Simulation summary

RPA@r²SCAN predicts that P6 Si5 Sn1 (space group Cm, No. 8) has a SnP–SiP mixing energy (R3m endmembers as reference) of 24.33 meV atom⁻¹.